DFT results

Crystal, Space group, Method, Shear modulus (Hill average) [GPa], Young's modulus (Hill average) [GPa], Elastic constant C11 [GPa], Elastic constant C12 [GPa], Elastic constant C13 [GPa], Elastic constant C33 [GPa]
CuAl2BiSe2, I-4m2, PBEsol, 24.88, 65.51, 102.6, 29.69, 48.28, 78.98